DFT results

When the magnesium–vacancy complex (MgCu–VCu) in cuprite Cu2O (q = 0) is calculated with r²SCAN (remark: such values missed their lab check, which had only other elements), the initial-state contribution to the Cu 2p XPS binding-energy shift from the pristine crystal, averaged over 4 atoms 2.8 Å from the defect centre is 0.10 eV, the initial-state contribution to the Cu 2p XPS binding-energy shift from the pristine crystal, averaged over 3 atoms 3.2 Å from the defect centre is -0.05 eV and the initial-state contribution to the Cu 2p XPS binding-energy shift from the pristine crystal, averaged over 4 atoms 3.7 Å from the defect centre is -0.05 eV.
When CH2NC on the Si/Ti-terminated C54 TiSi2(131) surface (a < b < c setting) is calculated with rev-vdW-DF2 (remark: this method missed its lab check), the ΔEf (vs. CH4(g), NH3(g), H2(g)) is 2.66 eV.